When RbCl in Pm-3m is calculated with DFT (PBE), the static dielectric constant is 9. When RbCl (NaCl type, Fm-3m) is measured, the static permittivity is 5.